ordered Ta0.6Nb0.4N [Amm2]; PBEsol; mean atomic volume 10.6 Å^3/atom
ordered Hf0.5Zr0.5N [P-6m2], -1% uniaxial strain along [0001]; PBEsol; mean atomic volume 11.5 Å^3/atom